{"compound": "Ca2SeTe", "space_group": "R-3m", "method": "LDA", "volume [Å^3/atom]": 27.3}
{"compound": "AlNiCuHf", "space_group": "P6_3mc", "method": "r2SCAN+SOC", "volume [Å^3/atom]": 14.6}